Calculated properties

FeRhPdAl in Pmmm, #47; MACE-MPA-0 (machine-learned potential) (remark: not the ground state); GH 44.84 GPa; Hill Young's modulus EH 124.5 GPa; ν_VRH 0.388; isotropic aggregate VP 5.320 km/s; vt (polycrystal) 2.273 km/s; Debye temperature from elastic constants 317.5 K
YInB2N4 in Cm; DFT-PBE; GH 32.50 GPa; Hill Young's modulus EH 86.36 GPa; ν_VRH 0.328; isotropic aggregate VP 5.289 km/s; vt (polycrystal) 2.674 km/s
YAlN2 in P4/mmm, #123; MACE-MPA-0 (machine-learned potential); GH 111.4 GPa; Hill Young's modulus EH 273.9 GPa; C11 343.3 GPa; C12 68.70 GPa; C13 101.6 GPa; C33 287.6 GPa
CdHg5Se6 in Pm, #6; DFT-PBE (remark: doubtful); GH 11.00 GPa; Hill Young's modulus EH 30.40 GPa; ν_VRH 0.382; isotropic aggregate VP 2.825 km/s; vt (polycrystal) 1.236 km/s; Debye temperature from elastic constants 132.9 K
LiBiCl6 in R-3, #148; DFT-PBEsol; GH 7.91 GPa; Hill Young's modulus EH 20.18 GPa; C11 22.04 GPa; C12 6.38 GPa; C13 12.62 GPa
ordered In0.6Ga0.4As0.4Sb0.6 in R3m, #160; PET-OMAD-S (machine-learned potential); GH 21.64 GPa; Hill Young's modulus EH 56.27 GPa; C11 74.55 GPa; C12 30.70 GPa; C13 29.87 GPa; C33 93.95 GPa
SnSi5 in P3m1, #156, at the lattice parameters of GeSi5; DFT-PBE; GH 43.21 GPa; Hill Young's modulus EH 113.8 GPa; C11 159.6 GPa; C12 82.67 GPa; C13 62.20 GPa; C33 196.7 GPa
ordered Ta0.5Nb0.5Sb in Imm2, #44; PET-MAD-S 1.6 (machine-learned potential); GH 54.17 GPa; Hill Young's modulus EH 141.2 GPa; ν_VRH 0.303; isotropic aggregate VP 4.369 km/s; vt (polycrystal) 2.323 km/s; Debye temperature from elastic constants 278.4 K